Zn2HfO4 (C2/m), neutral Zn vacancy / r2SCAN meta-GGA / vacancy-induced change in total magnetic moment 0.00 μ_B
Ca4Al6O13 (I-43m), neutral Ca vacancy / r2SCAN meta-GGA / vacancy-induced change in total magnetic moment 2 μ_B
InSb2Te4 (R-3m), neutral indium vacancy / r2SCAN+rVV10 / vacancy-induced change in total magnetic moment 0.00 μ_B
BiCdSb (P1), neutral bismuth vacancy / r2SCAN+rVV10 / vacancy-induced change in total magnetic moment 0.00 μ_B
NSiTi2 (P63/mmc), neutral nitrogen vacancy / r2SCANh / vacancy-induced change in total magnetic moment 0.00 μ_B
SrCoN (P42/mmc), neutral N vacancy / r2SCAN meta-GGA / vacancy-induced change in total magnetic moment 0.52 μ_B
BiLiMgO4 (Imma), neutral bismuth vacancy / r2SCAN meta-GGA / vacancy-induced change in total magnetic moment 1 μ_B
orthorhombic Sb2Se3 (Pnma), neutral Sb vacancy / r2SCAN+rVV10 / vacancy-induced change in total magnetic moment 1 μ_B
Rh2Al5 (P63/mmc), neutral Al vacancy / r2SCAN meta-GGA / vacancy-induced change in total magnetic moment 0.00 μ_B
CuNbS2 (P63mc), neutral sulfur vacancy / r2SCAN meta-GGA / vacancy-induced change in total magnetic moment 0.00 μ_B
S4Sc5Si (I4/m), neutral sulfur vacancy / r2SCAN meta-GGA / vacancy-induced change in total magnetic moment 0.00 μ_B
TaNbO5 (Pnma), neutral O vacancy / r2SCAN meta-GGA (remark: unsure) / vacancy-induced change in total magnetic moment 0.00 μ_B